{"compound": "CsCl-type indium monobismuthide", "method": "DFT (LDA)", "remark": "doubtful: it includes the strain energy of another functional's geometry", "ΔE relative to Immm [meV atom⁻¹]": 52.99}
{"compound": "Ce2ZrO6", "space_group": "I4/mmm", "method": "LDA (VWN)", "remark": "doubtful: it includes the strain energy of another functional's geometry", "ΔE relative to Immm [meV atom⁻¹]": 6.18}
{"compound": "cubic C1 Li1", "space_group": "F-43m", "method": "PBEsol+D3(BJ)", "remark": "doubtful: it includes the strain energy of another functional's geometry", "ΔE relative to Immm [meV atom⁻¹]": 2513}
{"compound": "cubic In3 Ni1", "space_group": "Pm-3m", "method": "DFT-r2SCAN", "remark": "doubtful: it includes the strain energy of another functional's geometry", "ΔE relative to Immm [meV atom⁻¹]": 286.1}